Computed values

With r2SCAN meta-GGA, we obtain for orthorhombic In2AlP3 (Imm2) a hole eff. mass (directional harmonic avg.) of 0.268 mₑ.

Calculations on tetragonal Ba3In2O6 (I4/mmm) (-1.6% biaxial strain in the (001) plane) with r2SCAN meta-GGA yield a 589 nm refractive index of 2.276, an absorption index k at 589 nm of 0.023, a 193 nm refractive index of 2.402 and an absorption index k at 193 nm of 0.751.

With PET-MAD-S 1.6 (machine-learned potential), we obtain for ZnRh7 (Fm-3m) a formation energy per atom of -0.1 eV atom⁻¹.

Calculations on tetragonal Nb4Pb4BiSb3 (I4mm) with r2SCAN meta-GGA yield a cell volume per atom of 24 Å³ per atom.

With DFT-LDA, we obtain for tetragonal Ni4BSi (P4/mmm) a D(E) averaged from about 0.2 eV below to about 0.2 eV above E_F of 0.325 states/eV per atom.

With DFT (PBEsol), we obtain for cubic AgAuSn (F-43m) a reflectivity R(λ = 589 nm) of 72.00 %, a 589 nm refractive index of 1.063, an absorption index k at 589 nm of 3.306 and an absorption index k at 193 nm of 1.658.

Calculations on LuAu4 (C2/m) with MACE-MPA-0 (machine-learned potential) yield a formation energy per atom of -0.6 eV atom⁻¹.

Calculations on tetragonal Sc2PdGa2 (P4/mbm) with DFT (PBEsol) yield a bulk modulus of 106 GPa.

Calculations on C8H20AsLiO4 (C2/c) (at 12 GPa) with rVV10 yield a cell volume per atom of 6 Å³ per atom.

Calculations on trigonal MgY2S3 (P-3m1) with HSE06 hybrid DFT yield a calculated E_gap of 0.0 eV.

Calculations on tetragonal Co2Ni9As (P4/mmm) with DFT (PBEsol) yield a D(E) averaged from about 0.4 eV below to about 0.4 eV above E_F of 1.286 states/eV per atom, a spin polarisation in the vicinity of the Fermi level of -58.49 % and a highest spin magnetic moment among all atomic sites of 1.701 μB.

With G0W0+BSE, we obtain for Cs2RbAsF6 (Fm-3m) a ground-state direct-exciton binding energy of 1.711 eV, a lowest bright exciton energy of 4.778 eV, a threshold energy for strong absorption (10 per micrometer) of 4.584 eV, a reflectivity R(λ = 589 nm) of 5.592 % and a 589 nm refractive index of 1.619.

With SevenNet-l3i5 (machine-learned potential), we obtain for monoclinic LaAu2InO4 (C2/m) a minimum optical phonon frequency ω_min at the Γ point (imaginary modes negative) of 58.62 cm^-1.

Calculations on orthorhombic SrPb3V2O8 (Amm2) with HSE06 hybrid DFT yield a highest spin magnetic moment among all atomic sites of 0.960 μB.

With CHGNet 0.3.0 (machine-learned potential), we obtain for cubic FeCo7 (Fm-3m) (-2% biaxial strain in the (001) plane) a cell volume per atom of 11 Å³ per atom.

With DFT (PBEsol), we obtain for HfSi3O8 (C2/m) a cell volume per atom of 9 Å³ per atom.

With r2SCAN meta-GGA, we obtain for BaPb3 (R-3m) (+2.25% uniaxial strain along [0001]) a D(E) averaged from about 0.4 eV below to about 0.4 eV above E_F of 0.473 states/eV per atom and a uniaxial normal stress (compression negative) of 1.185 GPa.

Calculations on trigonal Co3Pd2Fe3 (P3m1) with DFT (PBEsol) yield a formation energy per atom of 0.1 eV atom⁻¹.

Calculations on monoclinic Y2Ni6AlTl3 (C2/m) (+3% biaxial strain in the (100) plane, other dimensions held) with vdW-DF-C09 yield a D(E) averaged from about 0.4 eV below to about 0.4 eV above E_F of 0.934 states/eV per atom.

Calculations on tetragonal UPd2Ge2 (I4/mmm) with BEEF-vdW (remark: not the ground state) yield a cell volume per atom of 19 Å³ per atom.

With MS-PBEl, we obtain for MoPt2 (Immm) (-2% biaxial strain in the (010) plane) a D(E) averaged from about 0.2 eV below to about 0.2 eV above E_F of 0.564 states/eV per atom, a ⟨v_F⟩ of 5.793 10⁵ m/s, a ΔE vs. the undeformed cell of 19.30 meV/atom and a mean in-plane stress (negative in compression) of -10.71 GPa.

With r²SCAN+D3(BJ)-ATM, we obtain for rhombohedral Ba4BiO6 (R-3c) (-1.2% biaxial strain in the (10-10) plane) a calculated E_gap of 0.0 eV.

With r2SCAN meta-GGA, we obtain for monoclinic Ir2Ga5 (C2/c) a shortest Ga–X distance (X in the first shell) of 2.463 Å and a maximum first-shell bond length around gallium of 3.034 Å.

Calculations on Y4Zn3In (R-3m) (+2% biaxial strain in the (11-20) plane) with DFT (PBEsol) yield a D(E) averaged from about 0.2 eV below to about 0.2 eV above E_F of 0.926 states/eV per atom, a ΔE vs. the undeformed cell of 6.847 meV/atom and a mean in-plane stress (negative in compression) of 2.459 GPa.